Q: What does HSE06 give for a neutral platinum-on-silver antisite defect in tetragonal ZrPt<sub>6</sub>Ag (space group P4/mmm) (supercell size: 32 atoms, reference: pure elements) (remark: doubtful: it includes the strain energy of another functional's geometry)?
A: The formation energy E<sub>f</sub> is -0.05 eV.